Simulation summary

RuAl (ruthenium aluminide) (Pm-3m), randomly distributed Sb_Al substitutional defects, 25.0 defects per 100 lattice sites, i.e. 50% of the Al sublattice, static lattice, directionally averaged by PBEsol + Kubo-Greenwood (remark: the extrapolation to zero broadening is over 20% unsure) → ρ_res 31.5 uOhm cm, concentration-normalised residual resistivity of the defects 1.3 μΩ cm per % of sites